First-principles data

Cs2SeBr6 (cesium hexabromoselenate) [Fm-3m, #225], substitutional Ca on the Cs site, 1-in-8 replacement | r²SCAN | calculated E_LUMO − E_HOMO 0.000 eV
Mg5ZnO6 [Amm2, #38], substitutional Au on the Mg site (site 3 of 5), 1-in-20 replacement | B3LYP | calculated E_LUMO − E_HOMO 2.199 eV | net magnetic moment of the simulation cell (spin only) 1 μB | largest local magnetic moment (spin contribution) 0.444 μB
Hg3Zn3S5Se [P3m1, #156], substitutional B on the Zn site (site 3 of 3), 1-in-9 replacement | GGA-PBEsol (remark: doubtful: the moment doesn't fit the electron count, so bands are partly filled on this k-mesh) | calculated E_LUMO − E_HOMO 0.000 eV
Ga5AlP3Sb3 [P3m1, #156], neutral P interstitial, 36-site supercell | GGA-PBE | calculated E_LUMO − E_HOMO 0.000 eV
In6P3As2Sb [P3m1], Te substituting for As (site 2 of 2), 1 in 6 | GGA-PBE | calculated E_LUMO − E_HOMO 0.000 eV
Cs2AgInBr3Cl3 [Fmm2] | GGA-PBEsol | calculated E_LUMO − E_HOMO 0.304 eV
K2O6BrCl [R3m, #160], neutral Cl vacancy, 70-site supercell | HSEsol | calculated E_LUMO − E_HOMO 3.380 eV | net magnetic moment of the simulation cell (spin only) 1 μB | largest local magnetic moment (spin contribution) 0.378 μB
GeSi5 [P2/m], N substituting for Ge, 1 in 4 | GGA-PBE | calculated E_LUMO − E_HOMO 0.000 eV
Ga5AlN3P3 [P3m1, #156], substitutional O on the N site (next to 4 Ga), 1-in-12 replacement | GGA-PBEsol | calculated E_LUMO − E_HOMO 0.000 eV
Al7As4Sb3 [R3m], neutral Al vacancy (site 2 of 7), 42-atom cell | HSE06 | calculated E_LUMO − E_HOMO 0.000 eV
In3Ga3P5As [P3m1, #156], neutral In vacancy (next to 4 P), 36-site supercell | GGA-PBEsol | calculated E_LUMO − E_HOMO 0.000 eV
Mo4S3Se3Te2 [Pm, #6], neutral Mo vacancy (site 1 of 4), 24-site supercell | optB86b-vdW | calculated E_LUMO − E_HOMO 0.027 eV
HfSSe [P-3m1, #164], substitutional Ge on the Hf site (next to 6 S), 1-in-8 replacement | r²SCAN+D3(BJ) | calculated E_LUMO − E_HOMO 0.000 eV
HfSTe, nanosheet | GGA-PBE | calculated E_LUMO − E_HOMO 0.000 eV
Ga5P2As3 [Cm, #8], neutral antisite As on the P sublattice, 30-site supercell | HSE06@PBE | calculated E_LUMO − E_HOMO 1.743 eV
Ge9Si [R3m, #160], substitutional In on the Ge site (site 4 of 9), 1-in-36 replacement | GGA-PBEsol | calculated E_LUMO − E_HOMO 0.000 eV
Cd3Hg3Se2Te4 [P1, #1], substitutional Cl on the Se site (site 1 of 2), 1-in-4 replacement | GGA-PBEsol | calculated E_LUMO − E_HOMO 0.000 eV
WMoSe3Te [P3m1, #156], substitutional I on the Se site (site 6 of 6), x_I = 16.7% | r²SCAN | calculated E_LUMO − E_HOMO 0.000 eV
AgCd2AlTe4 [Amm2, #38], substitutional Fe on the Cd site (site 2 of 2), x_Fe = 25% | AM05 | calculated E_LUMO − E_HOMO 0.000 eV
WMoO6 [P4mm, #99], substitutional N on the O site (next to 1 W), x_N = 16.7% | SCAN | calculated E_LUMO − E_HOMO 0.000 eV
PbSn4SeTe4 [I4/mmm, #139] | GGA-PBEsol | calculated E_LUMO − E_HOMO 0.000 eV
Al6C3N2 [R-3m, #166], substitutional O on the N site, 1-in-6 replacement | GGA-PBE (remark: doubtful: the moment doesn't fit the electron count, so bands are partly filled on this k-mesh) | calculated E_LUMO − E_HOMO 0.000 eV
Zn4Si3GeN8 [P1, #1], neutral N vacancy (site 2 of 8), 32-site supercell | r²SCAN0 | calculated E_LUMO − E_HOMO 2.198 eV | net magnetic moment of the simulation cell (spin only) 1 μB | largest local magnetic moment (spin contribution) 0.167 μB
SnSi3 [R3, #146], substitutional As on the Sn site (site 3 of 3), 1-in-6 replacement | GGA-PBE | calculated E_LUMO − E_HOMO 0.000 eV